{"formula": "Mg6LaCu2", "sg": "P4/mmm", "case": "neutral Mg-on-La antisite, 72-atom cell", "xc": "DFT (r2SCAN)", "density of electronic states g(E) within roughly 0.4 eV on either side of the Fermi level [states/eV per atom]": 0.490}
{"formula": "WP2", "sg": "C2/m", "case": "neutral copper in an interstitial position, 36-site supercell", "xc": "HISS", "remark": "doubtful: the average over energy may be far from the value at the Fermi level itself, and can even change the other way", "density of electronic states g(E) within roughly 0.4 eV on either side of the Fermi level [states/eV per atom]": 0.177}
{"formula": "Ta3Nb4CN6", "sg": "I4mm", "case": "antimony at the niobium position (site 3 of 4), 25% Sb-doped", "xc": "r2SCAN+SOC", "density of electronic states g(E) within roughly 0.4 eV on either side of the Fermi level [states/eV per atom]": 0.425}
{"formula": "Fe3Pt5Ni2", "sg": "P2/m", "xc": "DFT (PBEsol)", "density of electronic states g(E) within roughly 0.4 eV on either side of the Fermi level [states/eV per atom]": 0.958, "spin polarization P close to the Fermi level [%]": -30.51, "maximum site-projected spin moment [Bohr magnetons]": 2.976}
{"formula": "HfN", "sg": "P63/mmc", "xc": "DFT (r2SCAN)", "density of electronic states g(E) within roughly 0.4 eV on either side of the Fermi level [states/eV per atom]": 0.134}
{"formula": "Sr2RuGa6", "sg": "P-3", "xc": "HSEsol", "density of electronic states g(E) within roughly 0.4 eV on either side of the Fermi level [states/eV per atom]": 0.316}
{"formula": "Ba5Sr4", "sg": "I4/mmm", "case": "neutral strontium vacancy, 27-site supercell", "xc": "DFT (PBEsol)", "density of electronic states g(E) within roughly 0.4 eV on either side of the Fermi level [states/eV per atom]": 1.439}
{"formula": "Au2CuSn3", "sg": "P312", "case": "neutral copper-on-gold antisite defect (next to 2 Cu and 6 Sn), 36-site supercell", "xc": "vdW-DF", "density of electronic states g(E) within roughly 0.4 eV on either side of the Fermi level [states/eV per atom]": 0.376}
{"formula": "B8 AlAs", "case": "mercury at the aluminum position, site fraction 1/18", "xc": "DFT (LDA)", "density of electronic states g(E) within roughly 0.4 eV on either side of the Fermi level [states/eV per atom]": 0.245}
{"formula": "YScSb2", "sg": "R-3m", "xc": "HSE12", "density of electronic states g(E) within roughly 0.4 eV on either side of the Fermi level [states/eV per atom]": 0.097}
{"formula": "HfTa2SnSe8", "sg": "P2/m", "case": "neutral Ta-on-Se antisite (next to 1 Sn and 2 Ta), 36-atom cell", "xc": "HSE06+D3(BJ)", "density of electronic states g(E) within roughly 0.4 eV on either side of the Fermi level [states/eV per atom]": 0.188}
{"formula": "Ag3AsO4", "sg": "P-43n", "case": "tantalum at the arsenic position, 25% Ta-doped", "xc": "hybrid DFT (HSE06)", "density of electronic states g(E) within roughly 0.4 eV on either side of the Fermi level [states/eV per atom]": 0.001}
{"formula": "Mg3In2Sn3", "sg": "P-1", "case": "Ga substituting for In, 1 in 8", "xc": "DFT (r2SCAN)", "remark": "doubtful: it relaxed to a cell whose proportions differ from the given one's by over 8%", "density of electronic states g(E) within roughly 0.4 eV on either side of the Fermi level [states/eV per atom]": 0.368}
{"formula": "MnPd4Cu2Ni2", "sg": "Imm2", "xc": "DFT (r2SCAN)", "density of electronic states g(E) within roughly 0.4 eV on either side of the Fermi level [states/eV per atom]": 0.619, "spin polarization P close to the Fermi level [%]": -45.71, "maximum site-projected spin moment [Bohr magnetons]": 3.967, "E_mix (ref. MnPd4Cu4 and MnPd4Ni4, both I4/mmm) [meV per atom]": 16.11}
{"formula": "ScAgZn2", "sg": "Fm-3m", "case": "lanthanum at the scandium position, site fraction 1/8", "xc": "SOGGA11", "density of electronic states g(E) within roughly 0.4 eV on either side of the Fermi level [states/eV per atom]": 0.461}
{"formula": "TiCu4", "sg": "I4/m", "xc": "r2SCAN+SOC", "density of electronic states g(E) within roughly 0.4 eV on either side of the Fermi level [states/eV per atom]": 0.534}
{"formula": "Y2AgCu4Ga3", "sg": "P-4m2", "case": "neutral gallium vacancy (5-fold site), 30-site supercell", "xc": "DFT (PBEsol)", "density of electronic states g(E) within roughly 0.4 eV on either side of the Fermi level [states/eV per atom]": 0.544}
{"formula": "PtPdSi", "sg": "P4/nmm", "case": "neutral platinum-on-palladium antisite defect, 24-site supercell", "xc": "hybrid DFT (HSE06)", "density of electronic states g(E) within roughly 0.4 eV on either side of the Fermi level [states/eV per atom]": 0.157}
{"formula": "Sc4RhPd2Au", "sg": "R-3m", "case": "neutral rhodium vacancy, 32-site supercell", "xc": "DFT (PBEsol)", "density of electronic states g(E) within roughly 0.4 eV on either side of the Fermi level [states/eV per atom]": 0.723}
{"formula": "Ba4ScNb3O12", "sg": "Im-3m", "case": "neutral barium vacancy, 40-site supercell", "xc": "DFT (PBEsol)", "density of electronic states g(E) within roughly 0.4 eV on either side of the Fermi level [states/eV per atom]": 0.200}
{"formula": "PdSbF6", "sg": "Fm-3m", "xc": "r2SCAN+SOC", "density of electronic states g(E) within roughly 0.4 eV on either side of the Fermi level [states/eV per atom]": 0.501}
{"formula": "Ta3CrAl2C2", "sg": "P3m1", "case": "neutral Ta-on-Cr antisite, 32-atom cell", "xc": "BEEF-vdW", "density of electronic states g(E) within roughly 0.4 eV on either side of the Fermi level [states/eV per atom]": 0.446}
{"formula": "PtCuAl6", "sg": "Pmmm", "xc": "DFT (PBEsol)", "density of electronic states g(E) within roughly 0.4 eV on either side of the Fermi level [states/eV per atom]": 0.325}
{"formula": "InAl3N2P2", "sg": "P3m1", "case": "gallium at the aluminum position (site 2 of 3), site fraction 1/12", "xc": "LAK", "density of electronic states g(E) within roughly 0.4 eV on either side of the Fermi level [states/eV per atom]": 0.069}
{"formula": "Ta2NbSi2", "sg": "P4/mbm", "case": "scandium at the niobium position, site fraction 1/6", "xc": "SOGGA", "density of electronic states g(E) within roughly 0.4 eV on either side of the Fermi level [states/eV per atom]": 0.510}
{"formula": "InAu2Sb", "sg": "Pmmn", "case": "lead at the indium position, 25% Pb-doped", "xc": "r2SCAN+rVV10", "density of electronic states g(E) within roughly 0.4 eV on either side of the Fermi level [states/eV per atom]": 0.379}
{"formula": "Ti3Sn", "sg": "Pm-3m", "xc": "HSE12", "density of electronic states g(E) within roughly 0.4 eV on either side of the Fermi level [states/eV per atom]": 0.745}
{"formula": "Mg3AuZn8", "sg": "Cm", "xc": "HSE03", "density of electronic states g(E) within roughly 0.4 eV on either side of the Fermi level [states/eV per atom]": 0.206}
{"formula": "Y6MnAs2", "sg": "P31m", "xc": "DFT (PBEsol)", "density of electronic states g(E) within roughly 0.4 eV on either side of the Fermi level [states/eV per atom]": 0.940, "spin polarization P close to the Fermi level [%]": -4.30, "maximum site-projected spin moment [Bohr magnetons]": 2.068}
{"formula": "RhPt3Pd3", "sg": "R-3", "case": "neutral palladium-on-platinum antisite defect, 28-site supercell", "xc": "vdW-DF3-opt2", "density of electronic states g(E) within roughly 0.4 eV on either side of the Fermi level [states/eV per atom]": 1.635}
{"formula": "Ti", "sg": "P6/mmm", "case": "substitutional lanthanum atom (14-fold site), 11.1% La-doped", "xc": "LAK", "density of electronic states g(E) within roughly 0.4 eV on either side of the Fermi level [states/eV per atom]": 1.234}
{"formula": "Nb2WMo4", "sg": "R3m", "case": "chromium at the molybdenum position (next to 4 Mo and 4 Nb), site fraction 1/16", "xc": "DFT (r2SCAN)", "density of electronic states g(E) within roughly 0.4 eV on either side of the Fermi level [states/eV per atom]": 0.493}